r2SCAN gives AuTcPu2 (P4/mmm, tetragonal) a colour CIELAB (L*) of 81, a colour CIELAB (a*) of 1, a colour CIELAB (b*) of 0.00 and a colour CIELAB (C*) of 1. r2SCAN predicts that Sn2Rh4SrBa (P-6m2, hexagonal) has a colour CIELAB (L*) of 74, a colour CIELAB (a*) of 4, a colour CIELAB (b*) of -1 and a colour CIELAB (C*) of 4. r2SCAN gives Al2Cu3Pd3 (Pmmm, orthorhombic) a colour CIELAB (L*) of 82, a colour CIELAB (a*) of -1, a colour CIELAB (b*) of 6 and a colour CIELAB (C*) of 6. r2SCAN gives VMoRh (P4/nmm) a colour CIELAB (L*) of 84, a colour CIELAB (a*) of -1, a colour CIELAB (b*) of 0.00 and a colour CIELAB (C*) of 1. r2SCAN gives InAuRh2Sc4 (R-3m, rhombohedral) a colour CIELAB (L*) of 64, a colour CIELAB (a*) of 3, a colour CIELAB (b*) of -5 and a colour CIELAB (C*) of 6. r2SCAN gives MnCu3LiS4 (P-43m, cubic) a colour CIELAB (L*) of 50, a colour CIELAB (a*) of -5, a colour CIELAB (b*) of -12 and a colour CIELAB (C*) of 13. r2SCAN gives IrNi2V (I-4m2, tetragonal) a colour CIELAB (L*) of 86, a colour CIELAB (a*) of -2, a colour CIELAB (b*) of -4 and a colour CIELAB (C*) of 5. r2SCAN predicts that V2Ti (I4/mmm, tetragonal) has a colour CIELAB (L*) of 77, a colour CIELAB (a*) of -2, a colour CIELAB (b*) of 3 and a colour CIELAB (C*) of 4.